DFT results

rock-salt BaO [Fm-3m], As interstitial defect / r²SCAN, against HSE06's band edges / defect's donor level, below the conduction-band bottom: 1.22 eV / defect's acceptor level, above the valence-band top: 2.11 eV / defect's deepest level, from the nearer band edge: 1.22 eV